Computed values

Crystal	Space group	Theory	Result
RaF2	Fm-3m	r2SCAN with spin–orbit coupling	spin-splitting energy ΔE (VB) 0.00 meV; valence-band spin-splitting coefficient α 0.00 eV Å; SOC-induced conduction-band spin splitting 0.00 meV; spin-splitting parameter α of the conduction band 0.00 eV Å
La<sub>8</sub>PdAl<sub>2</sub>	C2/m	r²SCAN	unscreened Drude plasma frequency ħω_p 2.26 eV; lowest of the three principal unscreened plasma energies 2.00 eV; lowest-energy plasmon 11.33 eV; Q<sub>LSP</sub> (−ε′/ε″) at 633 nm 0.35; absorptance averaged over the solar spectrum in the opaque limit 35 %; T<sub>lum</sub> (film thickness 10 nm) 20 %
cadmium polonide (CdPo)	F-43m	r2SCAN+rVV10	number of electrons in occupied 4d states per Cd atom 10; centre of gravity of the occupied Cd 4d states with respect to the Fermi energy -8.53 eV; number of electrons in occupied 6p states per Po atom 5.0; centre of gravity of the occupied Po 6p states with respect to the Fermi energy -1.98 eV
NH<sub>4</sub>C<sub>2</sub>HO<sub>4</sub>	P2<sub>1</sub>/c	r2SCAN+rVV10	zz component of the N electric-field-gradient tensor in its principal axis system -0.47 ×10²¹ V/m²; quadrupole asymmetry parameter for nitrogen 0.89; abs(C<sub>Q</sub>) for N 0.233 MHz; frequency of the uppermost N NQR line 0.227 MHz
SrAu<sub>3</sub>Ge<sub>2</sub>	C2/m	r²SCAN	average Sr Bader charge 1.45 e; average Au Bader charge -0.57 e; average Ge Bader charge 0.13 e
La5Pt2Bi	I4/mcm	r²SCAN	net spin magnetisation including spin-orbit coupling 0.61 μB per formula unit
Ba<sub>4</sub>PdAu<sub>2</sub>	C2/m	r²SCAN	Fermi-level DOS projected onto Ba 5d orbitals (per eV per Ba atom) 0.65; Fermi-level DOS projected onto Pd 4d orbitals (per eV per Pd atom) 0.048; Fermi-level DOS projected onto Au 5d orbitals (per eV per Au atom) 0.027
LaWO<sub>4</sub>Cl	Pnma	r²SCAN	shear elastic modulus 25.3 GPa; Young modulus 68.3 GPa; Poisson ratio (ν) 0.35; D<sub>calc</sub> 6.26 g/cm³; K 73.1 GPa; A^U 8.5